Computed values

optB88-vdW//rev-vdW-DF2 predicts that Si(CH3)3(OC(CH3)(CHC(CH3)(O))) on Ru(0001) (remark: the same calculation in rev-vdW-DF2 missed its lab check) has an adsorption energy E_ads (negative = bound) of -2.55 eV and a ΔEf [CH4(g)/H2O(g)/SiH4(g)/H2(g) reference] of 2.98 eV.

r2SCAN-D4/SMD//B3LYP-D4 with no outer waters predicts that the ligand-exchange equilibrium [Hf(OH)4(H2O)2] + C3H6O3 ⇌ [Hf(C3H4O3)(OH)2(H2O)3] + H2O in water (ligand, in any protonation state: L-lactate) (remark: not checked against measurements, and ωB97M-V/SMD's mean absolute error on binding constants is 8.1 log units) has a log K at 25 °C of 4.9.

transition-state theory on PBE0-D3(BJ) predicts that the gas-phase reaction Ge(OtBu)2 → Ge(OH)(OtBu) + Me2C=CH2 (remark: not checked against measurements) has a log10 of the high-pressure-limit rate constant in s⁻¹ at 200 °C of -11.3, a log10 of the high-pressure-limit rate constant in s⁻¹ at 300 °C of -6.9 and a log10 of the high-pressure-limit rate constant in s⁻¹ at 400 °C of -3.8.

one-shot HSE06 on r2SCAN+rVV10 orbitals and geometries predicts that a freestanding ZrO2 membrane with (010) faces and 6 cation layers, derived from the antipolar orthorhombic Pbca polymorph (indexed using lattice parameters 10.1, 5.3 and 5.1 Å, applied biaxial strain of +1.5%, nothing adsorbed) (remark: not checked against measurements) has a surface energy σ (mean of both faces, relative to the equally strained crystal) of 1.41 J/m2, a ΔE vs. unstrained bulk m-phase (P21/c) of 461.5 meV per cation and an E_rel of the parent bulk at equal strain (ref. unstrained bulk m-phase, P21/c) of 75.0 meV per cation.